Simulation summary

Q: What does revTPSS give for YScZn6 (space group P4/mmm)?
A: The near-Fermi-level density of states (DOS, window half-width ≈ 0.2 eV) is 0.302 states/eV per atom.

Task: estimate the HSE result for Al3 Au1 Hf3 Si2 (space group P-62m).
Answer: near-Fermi-level density of states (DOS, window half-width ≈ 0.2 eV) 0.395 states/eV per atom